Simulation summary

Within DFT-r2SCAN, ScTi₄Ir₅ (space group P4/mmm, no. 123) is found to have a mean atomic volume of 15 Å^3/atom.